Computed values

compound, system, theory, remark, ⁷¹Ga NMR quadrupolar coupling parameter C_Q [MHz], EFG asymmetry parameter η
amorphous-phase InGaZnO4, "Ga atom (bonded to 5 O; 2.60 Å from the defect) at interstitial H (charge -1; as a hydroxyl; nearest metals Ga at 2.4 Å, Ga at 2.6 Å, Zn at 2.9 Å, In at 2.9 Å and Zn at 3.0 Å)", r²SCAN, "such values missed their lab check; a learned potential made the glass; it may ionize in a larger cell; metals trap two of the electrons, and in HSE06 such forms are almost never as stable as charge +1; includes a lasting rearrangement of the glass", -19.6, 0.74